Crystal	Symmetry	Theory	Result	experiment
alpha-zinc phosphate	#15	r²SCAN	density ρ 3.83 g/cc; decomposition energy (negative if stable) -21 meV atom⁻¹; cohesive energy 4.74 eV atom⁻¹	density = 3.83 g/cm³ (monoclinic)
sodium nickel aluminum oxide NaNi2AlO6	#10	r²SCAN+rVV10	density ρ 4.07 g/cc; cohesive energy 4.91 eV atom⁻¹	-
NaO4ScSi	#148	r²SCAN	density ρ 2.73 g/cc; cohesive energy 6.05 eV atom⁻¹	-
manganese tin telluride MnSn2Te3	#129	r²SCAN+rVV10	density ρ 5.90 g/cc; decomposition energy (negative if stable) 27 meV atom⁻¹; cohesive energy 3.33 eV atom⁻¹	-
HfIrSi	P-62m	r²SCAN	density ρ 14.12 g/cc; decomposition energy (negative if stable) 29 meV atom⁻¹; cohesive energy 7.18 eV atom⁻¹; total density of states (TDOS) at EF 0.42 per eV per atom	-
NaFeO2	Cmc21	r²SCAN+U	density ρ 3.61 g/cc	NaFeO2 (phase not stated): density = 4.05 g/cm³
rubidium ytterbium bromide RbYbBr3	#62	GGA-PBE	density ρ 4.53 g/cc; decomposition energy (negative if stable) -9 meV atom⁻¹; cohesive energy 3.20 eV atom⁻¹	-
CrTiN2	I41/amd	r²SCAN	density ρ 5.76 g/cc; decomposition energy (negative if stable) 32 meV atom⁻¹; cohesive energy 5.81 eV atom⁻¹; total density of states (TDOS) at EF 0.25 per eV per atom	-